{"compound": "theta-alumina", "system": "substitutional F impurity at the O site, charge 0, spin 1/2, on the O site with 3 Al at a mean 1.79 Å, about Cs symmetry, nucleus: Al with 1 F at 1.81 Å and 5 O at 1.82 to 2.00 Å, 3.51 Å from the atom with the most spin", "method": "PBEsol on HSE06 geometries", "remark": "this charge is never the stable one", "e²qQ/h of ²⁷Al [MHz]": 4.18, "atomic spin population (Voronoi partitioning) [electrons]": 0.011}
{"compound": "aluminum nitride", "system": "substitutional Ge impurity at the Al site, charge 0, spin 1/2, about Cs symmetry, nucleus: Al with 4 N at 1.89 to 1.90 Å, 5.2 Å from the atom with the most spin", "method": "PBEsol on HSE06 geometries", "remark": "this charge is never the stable one", "e²qQ/h of ²⁷Al [MHz]": 1.67, "atomic spin population (Voronoi partitioning) [electrons]": 0.003}